Calculated properties

Within r2SCAN+rVV10, a free-standing (001) film of 4 cation layers cut from polar orthorhombic (Pca21) HfO2 (polar axis c, 1×2 cell, with 1 × (O²⁻ added on the positive face and O²⁻ taken off on the negative face) per 52 Å² cell) (remark: not checked against measurements) is found to have an energy of the uncleaved crystal above the bulk monoclinic phase (space group P21/c) of 44.8 meV per cation.